Compound  System  Functional  Remark  kt2 (electromechanical coupling) [%]
wurtzite-structure Al0.67Sc0.33N containing 8.33 at.% zinc and 8.33 at.% hafnium relative to total cations  fully relaxed, single Al24Sc16Hf4Zn4N48 SQS  DFT-HSE06  the same calculation in r2SCAN+rVV10 missed its lab check; functionals disagree widely  31.0
wurtzite AlN with In on 8.33% of the cation sites and La on 8.33% of the cation sites  stress-free, one quasi-random Al40In4La4N48 cell  DFT-r2SCAN  the same calculation in r2SCAN+rVV10 missed its lab check  5.7
Be-substituted wurtzite Al0.67Sc0.33N, 12.5% on cation sites, with 4.17% of N sites vacant to compensate  fully relaxed, single Al26Sc16Be6N46 SQS  DFT (LDA)  the same calculation in r2SCAN+rVV10 missed its lab check  29.7
wurtzite AlN with Ca on 8.33% of the cation sites and Si on 8.33% of the cation sites  (0001) film at -3% biaxial strain, one quasi-random Al40Ca4Si4N48 cell  r2SCAN+rVV10  this method missed its lab check  2.6
Y-doped wurtzite Al0.67Sc0.33N with Y on 16.7% of cation sites  (0001) film, ε_xx = ε_yy = +1%, single SQS cell (Al24Sc16Y8N48)  DFT-r2SCAN  the same calculation in r2SCAN+rVV10 missed its lab check  29.2
Ca-doped wurtzite ZnO with Ca on 25% of cation sites  (0001) film, ε_xx = ε_yy = +1%, single SQS cell (Zn36Ca12O48)  DFT-r2SCAN  not checked against measurements  21.3
Er-doped wurtzite AlN with Er on 33.3% of cation sites  fully relaxed, single Al32Er16N48 SQS  DFT-r2SCAN  the same calculation in r2SCAN+rVV10 missed its lab check  13.4
wurtzite-structure AlN containing 8.33 at.% zinc and 4.17 at.% vanadium relative to total cations  fully relaxed, single Al42Zn4V2N48 SQS  DFT-r2SCAN  the same calculation in r2SCAN+rVV10 missed its lab check  5.4
Ga-doped wurtzite Al0.67Sc0.33N with Ga on 16.7% of cation sites  (0001) film, ε_xx = ε_yy = -2%, single SQS cell (Al24Sc16Ga8N48)  DFT-r2SCAN  the same calculation in r2SCAN+rVV10 missed its lab check  7.7
wurtzite-structure GaN containing 16.7 at.% magnesium and 16.7 at.% zirconium relative to total cations  fully relaxed, single Ga32Mg8Zr8N48 SQS  DFT-r2SCAN  not checked against measurements  9.0
wurtzite AlN with Mg on 16.7% of the cation sites and Zr on 16.7% of the cation sites  (0001) film at -3% biaxial strain, one quasi-random Al32Mg8Zr8N48 cell  DFT (LDA)  the same calculation in r2SCAN+rVV10 missed its lab check  8.6
Be-substituted wurtzite GaN, 18.8% on cation sites, with 6.25% of N sites vacant to compensate  fully relaxed, single Ga39Be9N45 SQS  DFT-HSE06  not checked against measurements  1.8
wurtzite-structure AlN containing 8.33 at.% zinc and 8.33 at.% titanium relative to total cations  (0001) film, ε_xx = ε_yy = +3%, single SQS cell (Al40Zn4Ti4N48)  DFT (LDA)  the same calculation in r2SCAN+rVV10 missed its lab check  22.9
La-doped wurtzite Al0.67Sc0.33N with La on 8.33% of cation sites  (0001) film, ε_xx = ε_yy = -2%, single SQS cell (Al28Sc16La4N48)  DFT-r2SCAN  the same calculation in r2SCAN+rVV10 missed its lab check  10.1
Zn-doped wurtzite BeO with Zn on 50% of cation sites  fully relaxed, single Be24Zn24O48 SQS  DFT-r2SCAN  not checked against measurements  4.5
wurtzite GaN with Li on 8.33% of the cation sites and Si on 16.7% of the cation sites  stress-free, one quasi-random Ga36Si8Li4N48 cell  DFT (LDA)  not checked against measurements  2.0
wurtzite GaN with Ca on 16.7% of the cation sites and Hf on 16.7% of the cation sites  (0001) film at -2% biaxial strain, one quasi-random Ga32Ca8Hf8N48 cell  DFT-r2SCAN  not checked against measurements  2.1
wurtzite GaN with Mg on 16.7% of the cation sites and Ge on 16.7% of the cation sites  stress-free, one quasi-random Ga32Mg8Ge8N48 cell  DFT (LDA)  not checked against measurements  2.5
Lu-doped wurtzite GaN with Lu on 4.17% of cation sites  fully relaxed, single Ga46Lu2N48 SQS  DFT-r2SCAN  not checked against measurements  1.8
B-doped wurtzite Al0.75Sc0.25N with B on 8.33% of cation sites  (0001) film, ε_xx = ε_yy = -1%, single SQS cell (Al32Sc12B4N48)  r2SCAN+rVV10  this method missed its lab check  12.2
wurtzite-structure AlN containing 12.5 at.% gallium and 12.5 at.% yttrium relative to total cations  fully relaxed, single Al36Ga6Y6N48 SQS  DFT-PBEsol  the same calculation in r2SCAN+rVV10 missed its lab check  9.3
wurtzite-structure ZnO containing 25 at.% lithium and 25 at.% gallium relative to total cations  fully relaxed, single Zn24Li12Ga12O48 SQS  DFT-HSE06  not checked against measurements  8.4
wurtzite Al0.67Sc0.33N with Mg on 8.33% of the cation sites and Si on 8.33% of the cation sites  stress-free, one quasi-random Al24Sc16Si4Mg4N48 cell  r2SCAN+rVV10  this method missed its lab check  23.3
wurtzite-structure AlN containing 8.33 at.% magnesium and 8.33 at.% hafnium relative to total cations  (0001) film, ε_xx = ε_yy = +3%, single SQS cell (Al40Mg4Hf4N48)  r2SCAN+rVV10  this method missed its lab check  25.3